Computed values

α-KHF2 in I4/mcm, (101) surface, ending in half a plane of K over F / DFT (r2SCAN) / surface energy: 0.34 J/m2
BiInS2 in R-3m, (10-11) face, terminated by half a layer of Bi over S / r2SCAN+rVV10 / surface energy: 0.49 J/m2
La3InO6 in Cmc2_1, (010) face, terminated by 2 O over O and In / DFT (r2SCAN) / surface energy: 1.29 J/m2
Mn3Ge5 in P-4n2, (001) face, terminated by half a layer of MnGe2 over Mn / DFT (r2SCAN) / surface energy: 1.01 J/m2
Cu[B(OH)4]Cl in P4/n, (102) surface, ending in half a plane of H over O (out of OH), half a plane of Cu2O2H2Cl2, H (out of OH), BO, O, half a plane of H and 2 H / DFT (r2SCAN) / surface energy: 0.30 J/m2
Y5Pt3 in P63/mcm, (10-11) surface, ending in half a plane of Y over Pt / DFT (r2SCAN) / surface energy: 1.15 J/m2
C16H20Cl2FeMnN6O2 in P-1, (10-1) face, terminated by 3 H over H / r2SCAN+rVV10 / surface energy: 0.16 J/m2
orthorhombic SiSe2, (100) face, terminated by Se over Si / r2SCAN+rVV10 / surface energy: 0.14 J/m2
Ba3SrF8 in I4/mmm, (112) face, terminated by F over 3 F / DFT (r2SCAN) / surface energy: 0.36 J/m2
A15 Cr3Ge, (211) face, terminated by Cr over CrGe / DFT (r2SCAN) / surface energy: 1.46 J/m2
GeTaS3 in Pnma, (100) face, terminated by Ge over S / r2SCAN+rVV10 / surface energy: 0.16 J/m2
HgIn2Te2 in P2_1/m, (001) face, terminated by Te over In / r2SCAN+rVV10 / surface energy: 0.37 J/m2